First-principles data

r²SCAN+rVV10 gives RbAlSiS₄ (I4̄, tetragonal) a net magnetic moment μ of 0.00 μB/atom.

DFT-r2SCAN predicts that Ag₂Mg₂TeO₆ (C2/m, monoclinic) has a calculated density of 5.34 g/cm³, an E_compound − E_competing phases of 17 meV per atom and an atomisation energy per atom of 4.18 eV per atom.

DFT-PBE gives SrDyRh2 (Fm-3m) (remark: 4f moments left out) a net magnetic moment μ of 0.00 μB/atom.

DFT-r2SCAN predicts that orthorhombic CsPbBr₃ (Pnma, orthorhombic) has a Pb s-orbital contribution to the top of the valence band of 25 %.

DFT-PBE gives BaSi₂O₅ (Cmc2₁, orthorhombic) a formation energy from the elements of -2.85 eV per atom. In experiments on BaSi2O5 (Pnma), the formation enthalpy is -585.5 kcal/mol (298 K).

DFT-r2SCAN gives YHSe (P-6m2) a calculated density of 5.61 g/cm³, an E_compound − E_competing phases of -89 meV per atom and an atomisation energy per atom of 4.66 eV per atom.

the learned potential PET-OMATPES, at its own relaxed structure and not DFT's gives CsNp₂O₇ (Pc, monoclinic) a MLIP-relaxed volume of 18.21 Å³/atom, a MLIP formation energy (MLIP-relaxed structures) of -2.753 eV per atom and a ΔE_MLIP vs. competing phases (all phases MLIP-relaxed) of 29 meV per atom.

DFT-PBE predicts that CuTiSnS₄ (Imma, orthorhombic) has a shear modulus G of 35 GPa and a Young's modulus of elasticity of 91 GPa.

DFT-PBE predicts that NiS₃ (P2₁, monoclinic) has a computed min. direct gap of 0.96 eV.

HSEsol predicts that tetragonal TlSe has a formation energy from the elements of -0.33 eV per atom. Measurements on it find a formation enthalpy of -61 kJ/mol (α, 298.15 K, electrochemical cell).

r²SCAN+rVV10 predicts that Mg2Cd2TeS3 (P-4m2) has an average volume per atom of 25.8 Å³/atom.

r²SCAN, under hydrostatic pressure predicts that NaVTeO6 (P3) has a bulk modulus B under hydrostatic conditions of 45 GPa.

r²SCAN+rVV10 predicts that Cs₃Li₂Au₃S₄ (P2/m, monoclinic) has a calculated density of 5.53 g/cm³ and an atomisation energy per atom of 3.42 eV per atom.

DFT-r2SCAN gives RbGeCl₃ (R3c, rhombohedral) a net magnetic moment μ of 0.00 μB/atom.

DFT-r2SCAN predicts that SrAg4Si2 (Cmmm) has a net magnetic moment μ of 0.00 μB/atom.

DFT-r2SCAN gives BaMn(CO3)2 (R-3c) a net magnetic moment μ of 0.00 μB/atom.

r²SCAN+rVV10 gives Tl₂Cu₃O₄ (C2/m, monoclinic) a largest atom-resolved magnetic moment of 0.56 Bohr magnetons, a magnetization of 0.00 T and a FM stabilisation energy against the most favourable competing order of -3 meV per magnetic atom.

DFT-r2SCAN predicts that AgMnTe₂ (I4̄2d, tetragonal) has a largest atom-resolved magnetic moment of 4.16 Bohr magnetons, a magnetization of 0.38 T, an absolute DOS spin polarization at E_F of 100 % and a FM stabilisation energy against the most favourable competing order of 98 meV per magnetic atom.

r²SCAN+U gives Fr2RbCoF6 (Fm-3m) (remark: the magnetic order is undecided) a net magnetic moment μ of 0.40 μB/atom.

DFT-r2SCAN predicts that NiCoVSe4 (Imma) has a formation energy from the elements of -0.54 eV per atom.

r²SCAN+rVV10 gives HoScO₂Cl₂ (Pmma, orthorhombic) a formation energy from the elements of -3.41 eV per atom.

HSEsol predicts that SrI₂ (Pbca, orthorhombic) has a formation energy from the elements of -1.89 eV per atom. In experiments on it, the formation enthalpy is -136.1 kcal/mol, or -1.967 eV/atom (298 K).

DFT-PBE gives Ti₃Si₄Sb₂ (Cmcm, orthorhombic) a computed energy band gap of 0.00 eV.

HSEsol predicts that Fr₂NaSbCl₆ (Fm3̄m, cubic) has a computed energy band gap of 3.81 eV.